Computed values

transition-state theory on r2SCAN+rVV10 run on ZnF2 (110), ligand transfer F* + SiHCl(CH3)2 → Cl* + SiHF(CH3)2, which hands Cl to a top Zn atom (originally bonded to 5 F), surface area of 1.65 nm² per cell (remark: this method missed its lab check on barriers) finished: log10 of the rate of crossing the barrier in s⁻¹ (from the gas at 1 Torr, per free site, 250 °C) = 2.1, log10 of the rate of crossing the barrier in s⁻¹ (from the gas at 1 Torr, per free site, 350 °C) = 1.9, log10 of the rate constant of crossing the barrier in s⁻¹ (from the adsorbed state, 150 °C) = 1.7, log10 of the rate constant of crossing the barrier in s⁻¹ (from the adsorbed state, 250 °C) = 3.8, log10 of the rate constant of crossing the barrier in s⁻¹ (from the adsorbed state, 350 °C) = 5.2
ωB97M-V//ωB97X-D3(BJ) run on gas-phase dissociation RhCp(CNMe)⁻ → Rh(CNMe)⁻ + Cp, CNMe: methyl isocyanide (remark: not checked against measurements) finished: dissociation energy at 0 K = 3.54 eV